{"formula": "bare, unpassivated (10-10) AlN", "case": "Ta atom (in Cl4Ta; bonded to 4 Cl, and to 2 N of the surface) of reacted TaCl5 (split into Cl4Ta (on Al and N) and Cl (on Al)), at a coverage of 1.08/nm²", "xc": "r²SCAN on r²SCAN+rVV10 geometries", "remark": "other products may be lower", "ground-state q_Bader(Ta) [e]": 2.43, "Bader charge on Ta in the core-hole state, including the charge of the hole [e]": 2.13, "Bader electrons gained by the adsorbate upon core-hole creation (overestimates the charge transfer)": 0.74}